According to r2SCAN, an ordered alloy with manganese at a site fraction x = 1/8 on the titanium sublattice of titanium mononitride (TiN) [Fm3̄m, no. 225] (neutral Ti7MnN8 cell of symmetry Fm-3m, in tension along [100], other stresses relaxed) has a magnetic moment per 16-atom cell at 12.5% tensile strain of 3.5 μB, a magnetic moment per 16-atom cell at 15% tensile strain of 3.3 μB, a magnetic moment per 16-atom cell at 17.5% tensile strain of 3.11 μB and a magnetic moment per 16-atom cell at 20% tensile strain of 2.99 μB.